DFT results

crystal & system & theory & remark & result \\
\hline
a-In–Ga–Zn–O with cation ratio In:Ga:Zn = 2:3:1 & Ga atom (bonded to 4 O; 3.65 Å from the defect) at an O vacancy (charge +2; the missing O was bonded to 3 In and 1 Ga; nearest metals In at 2.4 Å, In at 2.4 Å, In at 2.5 Å, Ga at 2.6 Å and Ga at 2.6 Å) & HSE06 on r²SCAN geometries & such values missed their lab check; a learned potential made the glass; includes a lasting rearrangement of the glass & ⁷¹Ga NMR quadrupolar coupling parameter C_Q 18.9 MHz \\
a-Ga-Zn-O (cation ratio Ga:Zn = 5:1) & Ga atom (bonded to 4 O at 1.82 to 1.92 Å) (the highest in coupling of 3 such), defect-free, quenched sample 6 & HSE06 on r²SCAN geometries & such values missed their lab check; a learned potential made the glass & ⁷¹Ga NMR quadrupolar coupling parameter C_Q 15.4 MHz \\
amorphous form of Ga$_{2}$O$_{3}$ & Ga atom (bonded to 5 O; 2.81 Å from the defect) at interstitial H (charge -1; as a hydroxyl; nearest metals Ga at 2.4 Å, Ga at 2.5 Å, Ga at 2.7 Å, Ga at 2.7 Å and Ga at 2.8 Å) & HSE06 on r²SCAN geometries & such values missed their lab check; a learned potential made the glass; metals trap two of the electrons & ⁷¹Ga NMR quadrupolar coupling parameter C_Q 20.5 MHz \\
amorphous In-Ga-Zn oxide (In:Ga:Zn = 1:4:1) & Ga atom (bonded to 5 O at 1.84 to 2.18 Å), defect-free, quenched sample 3 & r2SCAN & such values missed their lab check; a learned potential made the glass & ⁷¹Ga NMR quadrupolar coupling parameter C_Q 16.5 MHz; η$_{Q}$ 0.55 \\